Q: What does LDA give for Hg2HfSe4 (I-4)?
A: The harmonic mean of the directional hole effective masses is 0.869 m0.

Task: estimate the rSCAN result for barium chloride (Pnma) (remark: doubtful).
Answer: harmonic mean of the directional hole effective masses 1.176 m0

Task: estimate the GGA-PBEsol result for ordered Hf$_{0.5}$Ti$_{0.5}$O$_{2}$ (Pmmm).
Answer: harmonic mean of the directional hole effective masses 2.193 m0

Q: What does optB88-vdW give for CaB2SnO6 (R-3) (at 12 GPa)?
A: The harmonic mean of the directional hole effective masses is 2.878 m0.

Q: What does GGA-PBE give for Ag$_{2}$O$_{6}$TiW (R3) (remark: doubtful)?
A: The harmonic mean of the directional hole effective masses is 1.869 m0.

Task: estimate the r²SCAN result for Al2GaInS5O (P1) (+3% (001) biaxial strain, out-of-plane dimension fixed) (remark: doubtful).
Answer: harmonic mean of the directional hole effective masses 1.086 m0

Task: estimate the LDA result for lanthanum oxyselenide (P$\bar{3}$m1) (+1% uniaxial strain along [0001]).
Answer: harmonic mean of the directional hole effective masses 0.929 m0

Task: estimate the r²SCAN result for SeTe$_{5}$Zn$_{6}$ (P3m1) (+2% uniaxial strain along [1-100], other dimensions held).
Answer: harmonic mean of the directional hole effective masses 0.285 m0

Q: What does GGA-PBE give for Li$_{2}$S$_{4}$SnSr (I$\bar{4}$2m) (+2.4% uniaxial strain along [100], other dimensions held)?
A: The harmonic mean of the directional hole effective masses is 0.890 m0, the total energy per atom referenced to zero strain is 2.881 meV per atom and the uniaxial stress (+ tensile, − compressive) is 1.724 GPa.

Task: estimate the TASK result for 1T-tin(IV) selenide.
Answer: harmonic mean of the directional hole effective masses 0.941 m0

Task: estimate the GGA-PBEsol result for scandium tantalate (P$\bar{4}$m2) (on the lattice of VTaO4).
Answer: harmonic mean of the directional hole effective masses 1.070 m0

Q: What does PBE+D3(BJ) give for O$_{2}$SnZn (P4mm)?
A: The harmonic mean of the directional hole effective masses is 0.870 m0.